Within transition-state theory on HSE06-D3(BJ)//r2SCAN+rVV10, the reaction O-H* + POCl3 → O-POCl2* + HCl (first ligand exchange) on α-cristobalite SiO2(101) with 4.9 single silanols per nm² (1.63 nm² cell) (remark: r2SCAN+rVV10 missed its lab check on barriers) is found to have a common logarithm of the rate coefficient in s⁻¹ for reaction from the adsorbed state at T = 300 °C of -2.1 and a common logarithm of the rate coefficient in s⁻¹ for reaction from the adsorbed state at T = 400 °C of -0.1.